According to r2SCAN, germanium at the Σ5 (210)[001] symmetric tilt grain boundary in fcc copper (replacing Cu at the most open boundary site, coverage of one solute atom per 0.86 nm²) (remark: this method missed its lab check) has a dopant or impurity segregation energy, bulk Cu substitutional site as zero (negative if trapped) of -0.24 eV.